Simulation summary

Pb2Sb2O7 [Imma] | HSE06 | calculated direct gap Eg,dir: 3.353 eV
Rb2NbSeCl5 [I4mm], at 4 GPa | HSEsol | calculated direct gap Eg,dir: 2.246 eV